Simulation summary

Within RPBE on rescaled r2SCAN geometries, an isolated 0.63 nm thick (110) slab of PtAl2 in Fm-3m (3-layer slab at 300 K, current in the [1-10] direction) (remark: not checked against measurements) is found to have a ballistic conductance per width (Fermi level shifted by -0.2 eV) of 5.70 G₀/nm, a ballistic conductance per width (Fermi level shifted by -0.1 eV) of 6.53 G₀/nm, a ballistic conductance per width (Fermi level shifted by +0.1 eV) of 5.11 G₀/nm and a ballistic conductance per width (Fermi level shifted by +0.2 eV) of 4.79 G₀/nm.
The ligand transfer F* + AlCl(CH3)2 → CH3* + AlFCl(CH3), which hands CH3 to the added Ga atom (originally bonded to 6 F) on GaF3(01-12) + 1 GaF3 unit (lateral cell area of 2.01 nm²) was studied in RPBE//r2SCAN+rVV10 (remark: not checked against measurements), where its energy of the most strongly bound state found (relative to the separated reactants) equals -3.02 eV and its reaction energy (from the most strongly bound state found to the separated products) equals 1.50 eV.
An O atom (neighbours Ga at 1.77 Å (which has 3 O), Zn at 1.98 Å (4 O), In at 2.10 Å (5 O); 3.03 Å from the defect) at an O vacancy (charge 0; the missing O was bonded to 1 In and 2 Ga; nearest metals Ga at 1.6 Å, In at 1.9 Å, Ga at 2.4 Å, Zn at 2.8 Å and In at 3.6 Å) in amorphous 1:2:1 indium-gallium-zinc oxide was studied in LAK ΔSCF on r2SCAN geometries (remark: not checked against measurements; a learned potential made the glass), where its core-level O 1s binding-energy shift (relative to its element's mean in the defect-free film) equals 0.10 eV.
Within optB88-vdW//rev-vdW-DF2, the reaction Co(acac)3(g) + 1/2 Si2H6(g) → CoSi(s) + 9/2 C2H4(g) + 6 CO(g) + 3 H2(g) (acac: acetylacetonate) (remark: this method missed its lab check, putting depositions too far uphill) is found to have an electronic reaction energy of 9.68 eV, a reaction free energy with each gas at 1 bar (200 °C) of -0.20 eV, a reaction free energy with each gas at 1 bar (300 °C) of -2.01 eV and a reaction free energy with each gas at 1 bar (400 °C) of -3.80 eV.